{"formula": "a-SiO2 surface, OH coverage 4.1 nm⁻²", "case": "reaction O-H* + SiH3(NMe2) → O-SiH3* + HNMe2 (first ligand exchange), 1.45 nm² cell", "xc": "transition-state theory on ωB97M-V//r2SCAN+rVV10 with a CCSD(T) cluster correction", "remark": "r2SCAN+rVV10 missed its lab check on barriers; a lower path may exist; one patch of a glass that a learned potential made; the products lie above the transition state", "log10 of the rate of crossing the barrier in s⁻¹ (from the gas at 1 Torr, per free site, 300 °C)": 4.3, "log10 of the rate of crossing the barrier in s⁻¹ (from the gas at 1 Torr, per free site, 400 °C)": 3.6, "log10 of the rate constant of crossing the barrier in s⁻¹ (from the adsorbed state, 100 °C)": 9.8, "log10 of the rate constant of crossing the barrier in s⁻¹ (from the adsorbed state, 200 °C)": 10.2, "log10 of the rate constant of crossing the barrier in s⁻¹ (from the adsorbed state, 300 °C)": 10.4, "log10 of the rate constant of crossing the barrier in s⁻¹ (from the adsorbed state, 400 °C)": 10.6}
{"formula": "IrAl (CsCl prototype), Σ3 (112)[1-10] symmetric tilt grain boundary, W on Ir site", "case": "one solute atom per 0.88 nm²", "xc": "RPBE", "remark": "not checked against measurements", "segregation energy from a substitutional site in bulk IrAl (negative if bound) (most stable site) [eV]": -0.24}
{"formula": "acetylacetone (enol) adsorbed on β-Si3N4(0001) with 6.0 NH2 and 6.0 NH per nm²", "case": "coverage 0.67 per nm², intact", "xc": "CCSD(T)-corrected RPA+rSE//r2SCAN+rVV10", "remark": "not checked against measurements; at best metastable, as a reacted form is lower in r2SCAN+rVV10", "adsorption energy (negative if bound) [eV]": -0.47}
{"formula": "Al3Ni", "sg": "Pnma", "case": "Al vacancy, site of multiplicity 4 and symmetry .m.", "xc": "RPBE + dilute-defect thermodynamics", "remark": "the same calculation in r2SCAN missed its lab check on diffusion in compounds", "effective (Arrhenius) formation energy at 300 °C (stoichiometric crystal) [eV]": 1.35, "effective (Arrhenius) formation energy at 300 °C (0.2 at.% excess Al) [eV]": 1.68, "effective (Arrhenius) formation energy at 300 °C (0.2 at.% excess Ni) [eV]": 1.11}
{"formula": "gaseous [AlH2(OH)]2", "xc": "PBE0-D3(BJ)", "Al-H distance (centre to ligand) [Å]": 1.584, "Al-O distance (centre to ligand) [Å]": 1.857, "intrinsic atomic orbital charge on the central Al [e]": 0.95, "Bader charge on the central Al [e]": 2.37, "distance between the two central atoms [Å]": 2.816}
{"formula": "polar orthorhombic ZrO2", "case": "P interstitial defect", "xc": "G₀W₀@r2SCAN + r2SCAN relaxation energies", "remark": "a lower state may be missing; the guest may have taken a host atom's site; the host's gap may be too narrow; not converged with the cell's size; not checked against measurements", "transition level above valence band (+1/-3) [eV]": 3.85}
{"formula": "loss of the cyclic CH2CHCHCHCHCH ligand from adsorbed Ru(cyclo-CH2CHCHCHCHCH) to the Ru(0001) surface, leaving Ru*", "xc": "rev-vdW-DF2", "remark": "this method puts whole depositions too far uphill", "reaction energy (each species adsorbed separately) [eV]": -0.49}
{"formula": "monoclinic HfO2", "case": "P substitutional on Hf, net spin 0 μB at charge +1 and 1 μB at charge 0, in a metastable form at charge +1", "xc": "DD-r2SCAN", "remark": "one charge is never the lowest (negative U)", "mass-weighted displacement ΔQ between the charge states (+1/0) [amu^½ Å]": 6.74, "largest displacement of an atom between the charge states (+1/0) [Å]": 0.83}
{"formula": "gaseous W(CO)5(NH3)", "case": "name: amminepentacarbonyltungsten", "xc": "ωB97M-V without VV10//ωB97X-D3(BJ)", "remark": "not checked against measurements", "mean static electronic polarizability [Å³]": 21.2}
{"formula": "Cu3Al", "sg": "Pmmn", "case": "0.2 at.% excess Cu, with the a axis shorter than b", "xc": "r2SCAN + dilute-defect thermodynamics", "remark": "this method missed its lab check on diffusion in compounds", "effective activation energy at 300 °C of diffusion by the Al vacancy, formation plus migration (along c) [eV]": 5.49, "effective activation energy at 300 °C of diffusion by the Cu vacancy, formation plus migration (along c) [eV]": 2.04, "effective activation energy at 300 °C of diffusion by the Cu interstitial, formation plus migration (along c) [eV]": 3.35}
{"formula": "a-InGaZnO4 obtained at a quenching rate of 3 K ps⁻¹", "case": "14 O atoms (those within 4 Å of the defect) at an O vacancy holding one H (charge +1; as H on metal; the missing O was bonded to 1 In, 1 Ga and 1 Zn; nearest metals In at 1.7 Å, Ga at 2.1 Å, Zn at 2.2 Å, Zn at 2.8 Å and Ga at 3.0 Å)", "xc": "r²SCAN", "remark": "not checked against measurements; a learned potential made the glass; without the cell's charged background, about 0.2 eV higher per unit of positive charge", "mean initial-state O 1s binding-energy shift (relative to the same atoms without the defect) [eV]": -0.02}
{"formula": "Zn/Ti co-substituted wurtzite AlN with cation-site fractions of 12.5% Zn and 12.5% Ti", "case": "stress-free, one quasi-random Al36Zn6Ti6N48 cell", "xc": "r²SCAN", "remark": "the same calculation in HSE06 missed its lab check", "calculated band gap (counting any defect levels) [eV]": 1.44}
{"formula": "Ni-terminated δ-Ni2Si(100) with Ru substituted for one Ni atom 3.8 Å below the surface", "case": "axes b < a < c", "xc": "r2SCAN+rVV10 on rescaled rev-vdW-DF2 geometries", "remark": "the same calculation in rev-vdW-DF2 missed its lab check on pure metals; the clean slab may be magnetic", "substitution energy (Ru taken from solid Ru, Ni returned to ferromagnetic solid Ni) [eV]": 0.45}
{"formula": "TiSi2", "sg": "Cmcm", "case": "randomly placed interstitial O atoms, 12.1 per 100 lattice sites", "xc": "PBEsol", "remark": "a cell changed shape, which a film might not allow", "root-mean-square displacement of the atoms from their lattice sites [Å]": 0.32, "largest principal strain against the perfect crystal at equal volume (in any cell, uncertain by up to 2 points) [%]": 6.8, "mean number of Si neighbors of an interstitial": 1.2, "mean number of Ti neighbors of an interstitial": 3}
{"formula": "Mo (110), bare", "case": "H2 adsorbed on a full inhibitor layer of diethyl sulfide (bound by Et2S → C2H5S* + C2H5*; 2.6 per nm²), 1.54 nm² cell", "xc": "rev-vdW-DF2//r2SCAN+rVV10", "remark": "r2SCAN+rVV10 missed its lab check on layers' densities and losses; the reference surface relaxed to a lower form", "molecular adsorption energy (negative if bound) [eV]": -0.07}
{"formula": "amorphous In-Ga-Zn oxide (In:Ga:Zn = 2:2:1)", "case": "Ga atom (bonded to 5 O; to 4 O without the defect; 2.35 Å from the defect) at interstitial H (charge -1; as a hydroxyl; nearest metals Ga at 2.3 Å, In at 2.5 Å, In at 2.7 Å, In at 2.9 Å and Zn at 3.2 Å)", "xc": "r²SCAN", "remark": "such values missed their lab check; a learned potential made the glass; metals trap two of the electrons, and in HSE06 such forms are almost never as stable as charge +1", "quadrupole coupling C_Q of ⁷¹Ga [MHz]": -19.0, "field-gradient asymmetry η": 0.53}
{"formula": "O vacancy near the interface of monoclinic HfO2(001) on amorphous SiO2", "case": "5.9 Å into the monoclinic HfO2 from interface 2, at a site bonded to 3 Hf", "xc": "HISS", "remark": "one site in one model; the same calculation in HSE06 missed its lab check", "effective correlation energy U (charge +1) [eV]": 0.44, "effective correlation energy U (charge 0) [eV]": 1.34, "effective correlation energy U (charge -1) [eV]": 0.21}
{"formula": "Al3Ni5", "sg": "No. 65", "case": "Cl substitutional on Al, the 4j Al site, with the a axis shorter than b", "xc": "LAK + defect scattering theory", "remark": "not checked against measurements", "residual resistivity in the dilute limit (averaged over directions) [μΩ cm per at.%]": 37.3}
{"formula": "α-Ti", "sg": "P63/mmc", "case": "Mn on Ti's site", "xc": "r²SCAN", "local moment on the solute [μB]": 3.6, "change in the total moment from the defect [μB]": 3.9}
{"formula": "gas-phase reaction V(NHtBu)4 → V(NH2)(NHtBu)3 + Me2C=CH2", "xc": "PBE0-D3(BJ)", "remark": "not checked against measurements", "reaction enthalpy at 298 K [kJ/mol]": 81.3, "reaction entropy at 298 K and 1 bar [J/(mol K)]": 196}
{"formula": "Σ11 (113)[1-10] symmetric tilt grain boundary in CsCl-type NiAl", "xc": "r²SCAN", "remark": "not checked against measurements", "work of separation [J/m²]": 3.58}
{"formula": "In-Ga-Zn oxide (amorphous, 1:4:1 metal atomic ratio)", "case": "O atom (neighbours Ga at 1.89 Å (which has 4 O), Ga at 1.98 Å (4 O), In at 2.15 Å (5 O), In at 2.39 Å (6 O); 2.85 Å from the defect) at an O vacancy (charge +1; the missing O was bonded to 1 In, 2 Ga and 1 Zn; nearest metals Ga at 1.8 Å, In at 2.3 Å, Zn at 2.7 Å, Ga at 2.8 Å and Zn at 3.2 Å)", "xc": "LAK on r2SCAN geometries", "remark": "a learned potential made the glass; this form is never the stable one in HSE06", "net s spin on the atom (in its PAW sphere) [electrons]": 0.010, "net p spin on the atom (in its PAW sphere) [electrons]": 0.066}
{"formula": "CuScSi", "sg": "No. 62", "case": "r2SCAN structure, axes b < a < c", "xc": "r²SCAN", "ballistic conductance per area (across the (111) plane) [×10¹⁵ S/m²]": 0.229}
{"formula": "hydroxylated bixbyite Y2O3(111) (3.1 bridging OH/nm²) after adsorption of 2.1 HF/nm²", "case": "removal of one surface atom as H2O(g), 1.94 nm² cell", "xc": "r2SCAN+rVV10", "remark": "not checked against measurements; an upper bound", "removal energy (at the easiest site found, with any ligands taken from the surface) [eV]": 1.72}
{"formula": "the gas-phase oxidative addition Ru(C6H6) + CH3OH → RuH(C6H6)(CH3O)", "xc": "transition-state theory with Eckart tunneling on PW6B95-D3(BJ)//ωB97X-D3(BJ) (ωB97X-V for some structures)", "remark": "the same calculation in ωB97M-V missed its lab check on rates; needs a change of spin, so may be far slower; may be far slower at low pressure", "log10 of the rate constant in cm³ molecule⁻¹ s⁻¹ (100 °C, singlet path, high-pressure limit)": -15.2, "log10 of the rate constant in cm³ molecule⁻¹ s⁻¹ (200 °C, singlet path, high-pressure limit)": -15.1, "log10 of the rate constant in cm³ molecule⁻¹ s⁻¹ (300 °C, singlet path, high-pressure limit)": -15.0, "log10 of the rate constant in cm³ molecule⁻¹ s⁻¹ (400 °C, singlet path, high-pressure limit)": -15.0}
{"formula": "TiN", "sg": "No. 225", "case": "He bound to the Ti vacancy, He next to 6 N", "xc": "r²SCAN", "remark": "not checked against measurements", "binding energy of interstitial He to the vacancy (positive if they attract, without zero-point energy) [eV]": 3.94, "binding energy of interstitial He to the vacancy (positive if they attract, with zero-point energy) [eV]": 3.98}
{"formula": "In-Ga-Zn oxide (amorphous, 1:2:1 metal atomic ratio)", "case": "O atom (bonded to 1 In and 3 Ga; 3.33 Å from the defect) at interstitial H (charge -1; as a hydroxyl; nearest metals Ga at 2.5 Å, Ga at 2.6 Å, Ga at 2.6 Å, Ga at 2.6 Å and In at 2.6 Å)", "xc": "LAK on r2SCAN geometries", "remark": "such values missed their lab check; a learned potential made the glass; metals trap two of the electrons, and in HSE06 such forms are almost never as stable as charge +1", "quadrupole coupling C_Q of ¹⁷O [MHz]": 3.65}
{"formula": "H/Ge(100)-(2×1) with H-Ge-Ge-H dimers", "case": "etch step (*Ge)2(*GeH)GeH + H(g) → (*Ge)2GeH2 + *GeH• (H• breaking the Ge-Ge dimer bond), 1.28 nm² cell", "xc": "r2SCAN+rVV10", "remark": "its k-points omit Γ, so the gap may be too wide", "calculated gap of the thin slab with its surface states (before the step) [eV]": 1.38, "calculated gap of the thin slab with its surface states (with the products adsorbed) [eV]": 0.93}
{"formula": "clean Si(111)-(2×2) with adatoms", "case": "reaction GeH4(g) → GeH3* + H* (dissociative adsorption; GeH3 goes to the Si adatom and H to the Si rest atom) at an adatom and the nearest rest atom (bare Si and bare Si), 1.54 nm² cell", "xc": "r2SCAN+rVV10", "Ge-Si distance at the transition state (a bond that the reaction forms) [Å]": 2.94, "H-Si distance at the transition state (a bond that the reaction forms) [Å]": 1.87, "Ge-H distance at the transition state (a bond that the reaction breaks) [Å]": 1.75, "lower bound on the transition state's imaginary frequency [cm-1]": 727}
{"formula": "an antiparallel bilayer of HfSe2 sliding from AbC AcB to AbC BaC stacking", "case": "under a vertical pressure of 4 GPa, sites lettered from the bottom, anions in capitals", "xc": "r2SCAN+rVV10", "remark": "not checked against measurements", "2D elastic constant C11 of one layer [N/m]": 78.9, "2D elastic constant C12 of one layer [N/m]": 14.5}
{"formula": "NiSi2", "case": "(331) surface, fluorite structure, unreconstructed, terrace ending in a whole Si-Ni-Si layer, vicinal to (111), lowest-energy edge termination in PBEsol at midway chemical potentials, whose least coordinated atom is Ni with 6 neighbours, stoichiometric", "xc": "LDA on rescaled PBEsol geometries", "remark": "not checked against measurements", "work function [eV]": 4.88}
{"formula": "gaseous TaMe2", "case": "name: dimethyltantalum", "xc": "ωB97M-V without VV10//ωB97X-D3(BJ)", "dipole moment [D]": 0.01}